formula, symmetry, functional, result
Y3Pd2Sn3, P-62m, r2SCAN meta-GGA, plasma frequency 4.16 eV; rms Fermi velocity 5.76 ×10⁵ m/s; resistivity times mean free path 17.1 ×10⁻¹⁶ Ω m²; lowest plasma frequency 3.23 eV; highest plasma frequency 5.58 eV; resistivity times mean free path along best axis 10.5 ×10⁻¹⁶ Ω m²
Ni5Rh6V, Immm, r2SCAN meta-GGA, plasma frequency 4.33 eV; rms Fermi velocity 3.05 ×10⁵ m/s; resistivity times mean free path 9.09 ×10⁻¹⁶ Ω m²; lowest plasma frequency 4.30 eV; highest plasma frequency 4.36 eV; resistivity times mean free path along best axis 8.63 ×10⁻¹⁶ Ω m²
Sr2Zn3AlSi4, P-4m2, r2SCAN meta-GGA, plasma frequency 4.79 eV; rms Fermi velocity 9.86 ×10⁵ m/s; resistivity times mean free path 23.6 ×10⁻¹⁶ Ω m²; lowest plasma frequency 1.12 eV; highest plasma frequency 5.81 eV; resistivity times mean free path along best axis 16.4 ×10⁻¹⁶ Ω m²
AmInIr, P-62m, r2SCAN meta-GGA, plasma frequency 1.62 eV; rms Fermi velocity 1.72 ×10⁵ m/s; resistivity times mean free path 35.1 ×10⁻¹⁶ Ω m²; lowest plasma frequency 1.60 eV; highest plasma frequency 1.64 eV; resistivity times mean free path along best axis 33.8 ×10⁻¹⁶ Ω m²
GaRh5Sc2, Pbam, r2SCAN meta-GGA, plasma frequency 3.03 eV; rms Fermi velocity 2.85 ×10⁵ m/s; resistivity times mean free path 17.0 ×10⁻¹⁶ Ω m²; lowest plasma frequency 2.94 eV; highest plasma frequency 3.20 eV; resistivity times mean free path along best axis 15.8 ×10⁻¹⁶ Ω m²
Mn8ScTa3, Cm, r2SCAN meta-GGA, plasma frequency 1.65 eV; rms Fermi velocity 1.50 ×10⁵ m/s; resistivity times mean free path 29.8 ×10⁻¹⁶ Ω m²; lowest plasma frequency 1.20 eV; highest plasma frequency 2.05 eV; resistivity times mean free path along best axis 20.9 ×10⁻¹⁶ Ω m²
FeNiPt2, P4/mmm, r2SCAN meta-GGA, plasma frequency 6.67 eV; rms Fermi velocity 4.85 ×10⁵ m/s; resistivity times mean free path 6.89 ×10⁻¹⁶ Ω m²; lowest plasma frequency 5.65 eV; highest plasma frequency 7.13 eV; resistivity times mean free path along best axis 5.68 ×10⁻¹⁶ Ω m²
B4CaCr3O12, R32, r²SCAN+U, plasma frequency 0.75 eV; rms Fermi velocity 0.96 ×10⁵ m/s; resistivity times mean free path 86.4 ×10⁻¹⁶ Ω m²; lowest plasma frequency 0.71 eV; highest plasma frequency 0.84 eV; resistivity times mean free path along best axis 69.7 ×10⁻¹⁶ Ω m²
ScHf4Al, C2/m, r2SCAN meta-GGA, plasma frequency 2.89 eV; rms Fermi velocity 3.08 ×10⁵ m/s; resistivity times mean free path 19.3 ×10⁻¹⁶ Ω m²; lowest plasma frequency 2.29 eV; highest plasma frequency 3.55 eV; resistivity times mean free path along best axis 13.4 ×10⁻¹⁶ Ω m²
Y3Mg3Ag2, P-62m, r2SCAN meta-GGA, plasma frequency 3.72 eV; rms Fermi velocity 3.96 ×10⁵ m/s; resistivity times mean free path 15.7 ×10⁻¹⁶ Ω m²; lowest plasma frequency 3.42 eV; highest plasma frequency 4.26 eV; resistivity times mean free path along best axis 10.2 ×10⁻¹⁶ Ω m²
Cr2Ni9Ti, P4/mmm, r2SCAN meta-GGA, plasma frequency 3.05 eV; rms Fermi velocity 2.26 ×10⁵ m/s; resistivity times mean free path 15.6 ×10⁻¹⁶ Ω m²; lowest plasma frequency 2.40 eV; highest plasma frequency 3.32 eV; resistivity times mean free path along best axis 12.9 ×10⁻¹⁶ Ω m²
PtSc3Si3, C2/m, r2SCAN meta-GGA, plasma frequency 2.59 eV; rms Fermi velocity 3.32 ×10⁵ m/s; resistivity times mean free path 26.0 ×10⁻¹⁶ Ω m²; lowest plasma frequency 2.35 eV; highest plasma frequency 3.01 eV; resistivity times mean free path along best axis 20.3 ×10⁻¹⁶ Ω m²
Sc3RuRh2, P4/mmm, r2SCAN meta-GGA, plasma frequency 5.05 eV; rms Fermi velocity 6.36 ×10⁵ m/s; resistivity times mean free path 13.5 ×10⁻¹⁶ Ω m²; lowest plasma frequency 4.98 eV; highest plasma frequency 5.17 eV; resistivity times mean free path along best axis 13.2 ×10⁻¹⁶ Ω m²
CuIn4Pt, P4/mmm, r2SCAN meta-GGA, plasma frequency 7.18 eV; rms Fermi velocity 11.3 ×10⁵ m/s; resistivity times mean free path 11.3 ×10⁻¹⁶ Ω m²; lowest plasma frequency 6.76 eV; highest plasma frequency 7.38 eV; resistivity times mean free path along best axis 10.6 ×10⁻¹⁶ Ω m²
B4CaFe4, P42/n, r2SCAN meta-GGA, plasma frequency 0.73 eV; rms Fermi velocity 1.36 ×10⁵ m/s; resistivity times mean free path 137 ×10⁻¹⁶ Ω m²; lowest plasma frequency 0.61 eV; highest plasma frequency 0.93 eV; resistivity times mean free path along best axis 93.7 ×10⁻¹⁶ Ω m²
BiMgRh2, I4/mmm, r2SCAN meta-GGA, plasma frequency 4.64 eV; rms Fermi velocity 7.23 ×10⁵ m/s; resistivity times mean free path 18.1 ×10⁻¹⁶ Ω m²; lowest plasma frequency 2.99 eV; highest plasma frequency 6.83 eV; resistivity times mean free path along best axis 8.68 ×10⁻¹⁶ Ω m²
Cu2FePt8, C2/m, r2SCAN meta-GGA, plasma frequency 2.48 eV; rms Fermi velocity 2.09 ×10⁵ m/s; resistivity times mean free path 19.2 ×10⁻¹⁶ Ω m²; lowest plasma frequency 2.44 eV; highest plasma frequency 2.53 eV; resistivity times mean free path along best axis 17.0 ×10⁻¹⁶ Ω m²
Br3Cu4S, Pmn21, r2SCAN meta-GGA, plasma frequency 1.70 eV; rms Fermi velocity 1.94 ×10⁵ m/s; resistivity times mean free path 34.8 ×10⁻¹⁶ Ω m²; lowest plasma frequency 1.34 eV; highest plasma frequency 2.16 eV; resistivity times mean free path along best axis 22.1 ×10⁻¹⁶ Ω m²
CuMgRh14, P4/mmm, r2SCAN meta-GGA, plasma frequency 4.82 eV; rms Fermi velocity 3.02 ×10⁵ m/s; resistivity times mean free path 7.44 ×10⁻¹⁶ Ω m²; lowest plasma frequency 3.80 eV; highest plasma frequency 5.25 eV; resistivity times mean free path along best axis 6.44 ×10⁻¹⁶ Ω m²
AgNi4Se8, F-43m, r2SCAN meta-GGA, plasma frequency 2.53 eV; rms Fermi velocity 2.98 ×10⁵ m/s; resistivity times mean free path 24.1 ×10⁻¹⁶ Ω m²
BHfRu3, Pm-3m, r2SCAN meta-GGA, plasma frequency 4.48 eV; rms Fermi velocity 5.12 ×10⁵ m/s; resistivity times mean free path 13.3 ×10⁻¹⁶ Ω m²
CsI8Mn2Sr, P-3, r²SCAN+U+rVV10, plasma frequency 0.77 eV; rms Fermi velocity 1.23 ×10⁵ m/s; resistivity times mean free path 112 ×10⁻¹⁶ Ω m²; lowest plasma frequency 0.44 eV; highest plasma frequency 0.89 eV; resistivity times mean free path along best axis 85.3 ×10⁻¹⁶ Ω m²
MgNiGe, Pnma, r2SCAN meta-GGA, plasma frequency 4.56 eV; rms Fermi velocity 5.55 ×10⁵ m/s; resistivity times mean free path 14.2 ×10⁻¹⁶ Ω m²; lowest plasma frequency 3.40 eV; highest plasma frequency 5.57 eV; resistivity times mean free path along best axis 9.92 ×10⁻¹⁶ Ω m²
EuPdP, P63/mmc, r2SCAN meta-GGA, plasma frequency 3.73 eV; rms Fermi velocity 2.85 ×10⁵ m/s; resistivity times mean free path 14.7 ×10⁻¹⁶ Ω m²; lowest plasma frequency 1.51 eV; highest plasma frequency 4.44 eV; resistivity times mean free path along best axis 11.3 ×10⁻¹⁶ Ω m²